DFT results

formula, system, theory, remark, result
amorphous InGaZnO4 of low density (4.75 g/cm³), "In atom (bonded to 5 O; to 6 O without the defect; 2.01 Å from the defect) at an O vacancy (charge 0; the missing O was bonded to 3 In; nearest metals In at 1.7 Å, In at 1.9 Å, In at 2.0 Å, Zn at 3.1 Å and Zn at 3.4 Å)", LAK on r²SCAN geometries, "such values missed their lab check, which had only other elements; a learned potential made the glass", C_Q(¹¹⁵In) -251 MHz
a-InGaZnO (In:Ga:Zn = 10:1:1), "In atom (bonded to 5 O; 2.42 Å from the defect) at an O vacancy (charge +2; the missing O was bonded to 4 In; nearest metals In at 2.3 Å, In at 2.4 Å, In at 2.4 Å, In at 2.8 Å and In at 3.4 Å)", r²SCAN, "such values missed their lab check, which had only other elements; a learned potential made the glass", C_Q(¹¹⁵In) 134 MHz; η (EFG) 0.75
amorphous In-Ga-Zn oxide (In:Ga:Zn = 4:1:1), "In atom (bonded to 6 O; 2.70 Å from the defect) at interstitial H (charge -1; as a hydroxyl; nearest metals In at 2.3 Å, Zn at 2.4 Å, In at 2.6 Å, In at 2.7 Å and In at 3.4 Å)", HSE06 on r²SCAN geometries, "such values missed their lab check, which had only other elements; a learned potential made the glass; it may ionize in a larger cell; metals trap two of the electrons, and in HSE06 such forms are almost never as stable as charge +1; includes a lasting rearrangement of the glass", C_Q(¹¹⁵In) 152 MHz
In2O3 with an amorphous structure, "In atom (bonded to 6 O at 2.09 to 2.27 Å), melt-quench model no. 4, without defects", r²SCAN with semicore states, "such values missed their lab check, which had only other elements; a learned potential made the glass", C_Q(¹¹⁵In) 193 MHz